Computed values

We ran scalar-relativistic MP2 on a neutral Kr atom interacting with a neutral Au atom in vacuum (lowest electronic state found, classical scattering by the repulsive part of the potential, by centre-of-mass energy) (remark: not checked against measurements) and found that its diffusion cross-section Q⁽¹⁾ at E = 100 eV is 5.09 Å², its diffusion cross-section Q⁽¹⁾ at E = 300 eV is 3.32 Å², its diffusion cross-section Q⁽¹⁾ at E = 1000 eV is 1.91 Å² and its diffusion cross-section Q⁽¹⁾ at E = 3000 eV is 1.05 Å².